crystal	space group	method	result
ScInGaN3	P3m1	GGA-PBEsol	elastic constant C13 100.8 GPa; elastic constant C33 398.1 GPa; elastic constant C44 94.88 GPa
tetragonal ordered AlP0.4As0.6	No. 119	GGA-PBEsol	elastic constant C13 59.10 GPa; elastic constant C33 114.7 GPa; elastic constant C44 54.15 GPa; VRH Poisson's ratio 0.273; Vickers hardness (empirical model) 6.308 GPa; longitudinal sound velocity vl (polycrystalline) 6.466 km s⁻¹
Nb2Mn	P-3m1	GGA-PBE	elastic constant C13 161.0 GPa; elastic constant C33 220.1 GPa; elastic constant C44 89.07 GPa; VRH Poisson's ratio 0.348; longitudinal sound velocity vl (polycrystalline) 5.693 km s⁻¹; transverse acoustic velocity vT in polycrystalline form 2.749 km s⁻¹
trigonal Sr3Ti2RuO9	No. 164	r²SCAN	elastic constant C13 123.0 GPa; elastic constant C33 327.6 GPa; elastic constant C44 113.4 GPa; maximum local spin moment 1.120 μ_B; VRH Poisson's ratio 0.262; longitudinal sound velocity vl (polycrystalline) 7.753 km s⁻¹
tetragonal Ba2MnFeO6	No. 123	GGA-PBEsol	elastic constant C13 109.6 GPa; elastic constant C33 255.1 GPa; elastic constant C44 123.7 GPa; maximum local spin moment 2.695 μ_B
AuCuSn2	P-3m1	GGA-PBEsol	elastic constant C13 62.87 GPa; elastic constant C33 173.4 GPa; elastic constant C44 43.79 GPa
trigonal InGa3Se3S	No. 156	PBE+D3(BJ)	elastic constant C13 10.60 GPa; elastic constant C33 37.72 GPa; elastic constant C44 9.20 GPa
tetragonal TaRuNiAl	No. 99	GGA-PBEsol	elastic constant C13 200.5 GPa; elastic constant C33 253.0 GPa; elastic constant C44 91.21 GPa; VRH Poisson's ratio 0.363; longitudinal sound velocity vl (polycrystalline) 5.162 km s⁻¹; transverse acoustic velocity vT in polycrystalline form 2.396 km s⁻¹
tetragonal Mn2FeCo	No. 99	GGA-PBE	elastic constant C13 144.7 GPa; elastic constant C33 255.6 GPa; elastic constant C44 140.4 GPa; maximum local spin moment 2.588 μ_B; VRH Poisson's ratio 0.269
tetragonal ordered Hf0.5Zr0.5N	No. 123	GGA-PBE	elastic constant C13 107.9 GPa; elastic constant C33 560.2 GPa; elastic constant C44 116.0 GPa; VRH Poisson's ratio 0.253; longitudinal sound velocity vl (polycrystalline) 6.694 km s⁻¹; transverse acoustic velocity vT in polycrystalline form 3.851 km s⁻¹
tetragonal RuCoAl	No. 107	GGA-PBEsol	elastic constant C13 184.0 GPa; elastic constant C33 267.8 GPa; elastic constant C44 162.2 GPa; maximum local spin moment 1.368 μ_B; VRH Poisson's ratio 0.289; longitudinal sound velocity vl (polycrystalline) 6.505 km s⁻¹
rhombohedral PbHgSe2	No. 160	DFT-LDA	elastic constant C13 16.50 GPa; elastic constant C33 38.45 GPa; elastic constant C44 5.12 GPa; VRH Poisson's ratio 0.356
BeZn4Se5	I-4m2	GGA-PBE	elastic constant C13 47.46 GPa; elastic constant C33 89.17 GPa; elastic constant C44 39.80 GPa; VRH Poisson's ratio 0.285; longitudinal sound velocity vl (polycrystalline) 4.522 km s⁻¹; transverse acoustic velocity vT in polycrystalline form 2.478 km s⁻¹
tetragonal YScInN3	No. 107	GGA-PBE	elastic constant C13 117.1 GPa; elastic constant C33 245.9 GPa; elastic constant C44 112.9 GPa
hexagonal Na3Cl2Br	No. 187	PBEsol+D3	elastic constant C13 11.92 GPa; elastic constant C33 54.12 GPa; elastic constant C44 9.15 GPa; VRH Poisson's ratio 0.300; longitudinal sound velocity vl (polycrystalline) 3.894 km s⁻¹; transverse acoustic velocity vT in polycrystalline form 2.083 km s⁻¹
rhombohedral MgCdZn2O4	No. 160	PBE+D3	elastic constant C13 78.04 GPa; elastic constant C33 205.3 GPa; elastic constant C44 17.95 GPa; VRH Poisson's ratio 0.393